Computed values

Compound; Space group; System; Functional; Result; experimental value
NbAg; P63/mmc, #194; on the lattice of NbCu; PBEsol; mean Fermi velocity ⟨vF⟩ 3.062 10⁵ m/s; -
MoNiSi; F-43m, #216; -; MACE-MPA-0 (machine-learned potential); E_f 0.01 eV atom⁻¹; -
LaAg; Pm-3m, #221; -; RPBE; "mean density of states in a window of roughly ±0.2 eV centred on EF 1.107 states/eV per atom; mean Fermi velocity ⟨vF⟩ 4.270 10⁵ m/s"; -
HFeO2; P-1; -; r2SCANh; largest atomic spin magnetic moment 4.131 μ_B; HFeO2 (α (goethite), Pnma): ordered moment 4 μB (for Fe)
GeSiO4; Pmn21; +2.4% biaxial strain in the (001) plane; PBE; computed energy band gap 2.38 eV; -
ordered W0.75Mo0.25O3; I4mm, #107; -2.4% uniaxial strain along [110], other dimensions held; r2SCAN; tension-positive uniaxial stress -8.458 GPa; -
HfZr2S6; P-3m1, #164; -; PET-MAD-S 1.6+D3(BJ) (machine-learned potential); K0 38 GPa; -
HfZrNbS6; P3m1, #156; +2.4% biaxial strain in the (0001) plane; PBE+D3(BJ); "a 3.605 Å; unit-cell edge length c 17.01 Å; calculated density 4.814 g/cm³; ⟨dNN⟩ 2.537 Å; minimum first-shell distance around S 2.523 Å; longest S bond length in the first coordination shell 2.552 Å"; -